InF$_3$ (01$\bar{1}$2), top In atom (originally bonded to 6 F) carrying 1 Me2amd (the surface has 1 F fewer; Me2amd = N,N'-dimethylacetamidinate), cell area 1.17 nm² by r2SCAN+rVV10 => Bader charge on In 2.15 e, total ligand charge from Bader analysis -0.43 e, outward atomic displacement of In 0.08 Å, minimum In-surface bond length 2.07 Å, remaining surface coordination of the In atom, ligands excluded 5